DFT results

r2SCAN+rVV10 run on w-Al0.86Sc0.14N(0001) parallel-plate capacitor (WSi2(110) plates, shorted, V = 0), 8 cation planes thick, ordered alloy with zigzag chains of the rarer cation, tetragonal WSi2 strained to fit the film, abrupt single-domain model (remark: not checked against measurements) finished: lower principal strain of the electrode to fit the film (positive if tensile) = 6.6 %, higher principal strain of the electrode to fit the film (positive if tensile) = 7.7 %